Calculated properties

DD-RSH-CAM run on tetragonal ZnMgO2 [I-42d], neutral V_{Mg}, under +0.75% of biaxial strain in the (001) plane, 32-atom cell finished: net μ_spin per cell = 2 μ_B, largest local magnetic moment (spin contribution) = 0.486 μ_B